DFT results

formula, system, method, remark, result
interstitial O in amorphous In-Ga oxide (In:Ga = 1:2), mean over sites, r²SCAN + transition-state theory, a learned potential made the glass; not checked against measurements; it may sooner change its charge at some sites; a lower hop is often missed, "lg of the lowest-barrier migration-hop rate of the surplus oxide ion in s⁻¹, charge -2, at 100 °C -0.5; lg of the lowest-barrier migration-hop rate of the surplus oxide ion in s⁻¹, charge -2, at 250 °C 3.4; lg of the lowest-barrier migration-hop rate of the surplus oxide ion in s⁻¹, charge -2, at 400 °C 5.6"
bare zinc-blende ZnS(110), "Si atom (in Cl3Si; bonded to 3 Cl, and to S of the surface) of reacted SiCl4 (split into Cl3Si (on S and Zn) and Cl (on Zn)), coverage 0.82 per nm²", r²SCAN+rVV10, other products may be lower, length of the shortest silicon–chlorine bond 2.03 Å; d_max(Si–Cl) 2.15 Å; Si(adsorbate)-S(surface) bond distance 2.03 Å; vertical offset Δz from the highest non-H atom of the pre-adsorption surface 2.8 Å